Calculated properties

## gaseous SnMe3(OSiMe3), name: trimethyl(trimethylsiloxo)tin
G0W0@ωB97X-D3(BJ)//ωB97X-D3(BJ) results
remark: not checked against measurements
negative of the energy of occupied level 14 relative to vacuum, counted from the highest, degenerate levels grouped: 28.6 eV

## gaseous SnMe3(OiPr), name: isopropoxotrimethyltin
G0W0@ωB97X-D3(BJ)//ωB97X-D3(BJ) results
remark: not checked against measurements
negative of the energy of occupied level 14 relative to vacuum, counted from the highest, degenerate levels grouped: 22.5 eV
negative of the energy of occupied level 15 relative to vacuum, counted from the highest, degenerate levels grouped: 24.0 eV
negative of the energy of occupied level 16 relative to vacuum, counted from the highest, degenerate levels grouped: 29.5 eV